Simulation summary

non-crystalline In–Ga–Zn oxide with [In]:[Ga]:[Zn] = 5:1:3, Zn atom (bonded to 4 O; 2.94 Å from the defect) at interstitial H (charge -1; as H on metal; nearest metals Zn at 1.7 Å, Ga at 1.7 Å, Zn at 2.8 Å, Zn at 2.9 Å and Ga at 3.1 Å) by r²SCAN (remark: not checked against measurements; a learned potential made the glass; usually not the lowest form at this charge; includes a lasting rearrangement of the glass; without the cell's charged background, about 0.2 eV higher per unit of positive charge; with the core hole its sign may differ) → initial-state Zn 1s binding-energy shift (relative to its element's mean in the defect-free film) -0.32 eV, initial-state Zn 1s binding-energy shift (relative to the same atom without the defect) 0.08 eV
low-density a-InGaZnO₄ (ρ = 4.75 g/cm³), Zn atom (bonded to 3 O; 3.25 Å from the defect) at an O vacancy holding one H (charge +1; as H on metal; the missing O was bonded to 2 In and 1 Zn; nearest metals In at 1.7 Å, In at 2.4 Å, Ga at 3.1 Å, Zn at 3.3 Å and In at 3.6 Å) by r²SCAN (remark: not checked against measurements; a learned potential made the glass; without the cell's charged background, about 0.2 eV higher per unit of positive charge; with the core hole its sign may differ) → initial-state Zn 1s binding-energy shift (relative to its element's mean in the defect-free film) 0.21 eV, initial-state Zn 1s binding-energy shift (relative to the same atom without the defect) 0.14 eV
non-crystalline In–Ga–Zn oxide with [In]:[Ga]:[Zn] = 5:1:6, Zn atom (bonded to 4 O; 3.48 Å from the defect) at an O vacancy holding one H (charge +1; as H on metal; the missing O was bonded to 1 In, 1 Ga and 2 Zn; nearest metals Ga at 1.8 Å, Zn at 2.0 Å, In at 2.1 Å, Zn at 2.7 Å and Zn at 3.0 Å) by r²SCAN (remark: not checked against measurements; a learned potential made the glass; without the cell's charged background, about 0.2 eV higher per unit of positive charge; with the core hole its sign may differ) → initial-state Zn 1s binding-energy shift (relative to its element's mean in the defect-free film) -0.03 eV, initial-state Zn 1s binding-energy shift (relative to the same atom without the defect) 0.09 eV
non-crystalline In–Ga–Zn oxide with [In]:[Ga]:[Zn] = 2:1:2, Zn atom (bonded to 4 O; 2.92 Å from the defect) at an O vacancy holding one H (charge +1; as H on metal; the missing O was bonded to 1 In, 1 Ga and 2 Zn; nearest metals Zn at 2.0 Å, Zn at 2.0 Å, Ga at 2.2 Å, In at 2.9 Å and Zn at 3.1 Å) by r²SCAN (remark: not checked against measurements; a learned potential made the glass; includes a lasting rearrangement of the glass; without the cell's charged background, about 0.2 eV higher per unit of positive charge; with the core hole its sign may differ) → initial-state Zn 1s binding-energy shift (relative to its element's mean in the defect-free film) 0.16 eV, initial-state Zn 1s binding-energy shift (relative to the same atom without the defect) 0.22 eV
non-crystalline In–Ga–Zn oxide with [In]:[Ga]:[Zn] = 2:1:1, Zn atom (bonded to 4 O; 3.17 Å from the defect) at an O vacancy holding one H (charge +1; as H on metal; the missing O was bonded to 1 In and 2 Ga; nearest metals Ga at 1.8 Å, In at 2.0 Å, Ga at 2.7 Å, Zn at 3.2 Å and In at 3.3 Å) by r²SCAN (remark: not checked against measurements; a learned potential made the glass; without the cell's charged background, about 0.2 eV higher per unit of positive charge; with the core hole its sign may differ) → initial-state Zn 1s binding-energy shift (relative to its element's mean in the defect-free film) 0.17 eV, initial-state Zn 1s binding-energy shift (relative to the same atom without the defect) -0.03 eV
non-crystalline In–Ga–Zn oxide with [In]:[Ga]:[Zn] = 1:3:6, Zn atom (bonded to 4 O; 2.87 Å from the defect) at interstitial H (charge -1; as H on metal; nearest metals Zn at 1.6 Å, Ga at 2.4 Å, Zn at 2.8 Å, Zn at 2.9 Å and Zn at 3.0 Å) by r²SCAN (remark: not checked against measurements; a learned potential made the glass; usually not the lowest form at this charge; without the cell's charged background, about 0.2 eV higher per unit of positive charge; with the core hole its sign may differ) → initial-state Zn 1s binding-energy shift (relative to its element's mean in the defect-free film) 0.04 eV, initial-state Zn 1s binding-energy shift (relative to the same atom without the defect) 0.07 eV
non-crystalline In–Ga–Zn oxide with [In]:[Ga]:[Zn] = 1:3:2, Zn atom (bonded to 4 O; 2.58 Å from the defect) at interstitial H (charge +1; as a hydroxyl; nearest metals Ga at 2.4 Å, Zn at 2.6 Å, In at 2.6 Å, Ga at 2.7 Å and Zn at 2.9 Å) by r²SCAN (remark: not checked against measurements; a learned potential made the glass; without the cell's charged background, about 0.2 eV higher per unit of positive charge; with the core hole its sign may differ) → initial-state Zn 1s binding-energy shift (relative to its element's mean in the defect-free film) 0.13 eV, initial-state Zn 1s binding-energy shift (relative to the same atom without the defect) 0.10 eV
amorphous InZnO_x (In/Zn = 2/1), Zn atom (bonded to 4 O; 3.59 Å from the defect) at an O vacancy (charge +2; the missing O was bonded to 1 In and 3 Zn; nearest metals Zn at 2.0 Å, Zn at 2.0 Å, Zn at 2.3 Å, In at 2.7 Å and In at 3.3 Å) by r²SCAN (remark: not checked against measurements; a learned potential made the glass; without the cell's charged background, about 0.2 eV higher per unit of positive charge; with the core hole its sign may differ) → initial-state Zn 1s binding-energy shift (relative to its element's mean in the defect-free film) 0.04 eV, initial-state Zn 1s binding-energy shift (relative to the same atom without the defect) 0.06 eV
non-crystalline In–Ga–Zn oxide with [In]:[Ga]:[Zn] = 2:2:1, Zn atom (neighbours O at 1.91, 1.95, 1.96 and 2.07 Å; nearest metal Zn at 2.96 Å), quenched, defect-free, sample ID 8 by r²SCAN (remark: not checked against measurements; a learned potential made the glass) → initial-state Zn 1s binding-energy shift (relative to its element's mean in the defect-free film) 0.11 eV
amorphous Ga-Zn oxide (Ga:Zn = 1:2), Zn atom (bonded to 4 O; 3.27 Å from the defect) at an O vacancy holding one H (charge +1; as H on metal; the missing O was bonded to 4 Zn; nearest metals Zn at 1.8 Å, Zn at 2.0 Å, Zn at 2.5 Å, Zn at 3.0 Å and Ga at 3.0 Å) by r²SCAN (remark: not checked against measurements; a learned potential made the glass; without the cell's charged background, about 0.2 eV higher per unit of positive charge; with the core hole its sign may differ) → initial-state Zn 1s binding-energy shift (relative to its element's mean in the defect-free film) 0.02 eV, initial-state Zn 1s binding-energy shift (relative to the same atom without the defect) -0.15 eV
non-crystalline In–Ga–Zn oxide with [In]:[Ga]:[Zn] = 1:2:1, Zn atom (bonded to 4 O; 3.43 Å from the defect) at interstitial H (charge +1; as a hydroxyl; nearest metals Ga at 2.5 Å, Ga at 2.5 Å, In at 2.6 Å, Ga at 2.9 Å and Ga at 3.3 Å) by r²SCAN (remark: not checked against measurements; a learned potential made the glass; without the cell's charged background, about 0.2 eV higher per unit of positive charge; with the core hole its sign may differ) → initial-state Zn 1s binding-energy shift (relative to its element's mean in the defect-free film) -0.16 eV, initial-state Zn 1s binding-energy shift (relative to the same atom without the defect) 0.13 eV
amorphous InZnO_x (In/Zn = 1/5), Zn atom (bonded to 4 O; 2.75 Å from the defect) at interstitial H (charge -1; as H on metal; nearest metals Zn at 1.6 Å, Zn at 1.7 Å, Zn at 2.7 Å, Zn at 2.8 Å and In at 2.8 Å) by r²SCAN (remark: not checked against measurements; a learned potential made the glass; usually not the lowest form at this charge; without the cell's charged background, about 0.2 eV higher per unit of positive charge; with the core hole its sign may differ) → initial-state Zn 1s binding-energy shift (relative to its element's mean in the defect-free film) 0.25 eV, initial-state Zn 1s binding-energy shift (relative to the same atom without the defect) -0.12 eV